Crystal, Symmetry, System, Functional, Remark, Result
Ru-Ni compound RuNi8, I4/mmm, "(110)-oriented surface, 10.5 Å film", r2SCAN meta-GGA, -, density of states within about 0.2 eV of the Fermi level 1.032 states/eV per atom; spin polarisation near the Fermi level -58.24 %; largest spin moment on one atom 1.516 μB
In2Ga2S3Se3, C2, -, DFT (PBEsol), -, density of states within about 0.4 eV of the Fermi level 0.239 states/eV per atom
Co4ZnGa3, R-3m, -, DFT (PBEsol), -, density of states within about 0.2 eV of the Fermi level 0.339 states/eV per atom; shear modulus (Hill average) 98.35 GPa; Young's modulus (Hill average) 253.3 GPa; elastic constant C11 352.0 GPa; elastic constant C12 134.8 GPa; elastic constant C13 110.7 GPa
stannite Cu2HgGeTe4, I-42m, -, SevenNet-l3i5 (machine-learned potential), -, formation energy -0.13 eV per atom
BaSrLa2F10, I4/mmm, -, EV93, -, calculated band gap 5.20 eV
YPt3P, I4mm, -, r2SCAN meta-GGA, -, volume 17.3 Å³ per atom
La-Pt-Pd-In compound LaPtPdIn, R3m, -, r²SCAN+SOC, -, calculated band gap 0.00 eV
yttrium silver sulfide YAgS2, P2/m, "(100)-oriented surface, 13.0 Å film", HSE06 hybrid DFT, -, electron affinity 2.42 eV
La3Y3P2As4, C2, -, HSE06 hybrid DFT, doubtful: it includes the strain energy of another functional's geometry, formation energy -1.80 eV per atom
SrMgPt2Zn, I-4m2, "neutral Zn-on-Pt antisite, 25-atom cell", r2SCAN meta-GGA, -, density of states within about 0.4 eV of the Fermi level 0.365 states/eV per atom
E-phase TiNiSi, -, "neutral vacant titanium site (Va_Ti), 24-atom cell", r2SCAN meta-GGA, -, mean outward shift of the defect site's first shell of neighbours -0.027 Å; largest shift of a host atom 0.123 Å
titanium tantalum carbide TiTa2C2, C2/c, "(110)-oriented surface, 4.4 Å film", r2SCAN meta-GGA, -, density of states within about 0.2 eV of the Fermi level 0.408 states/eV per atom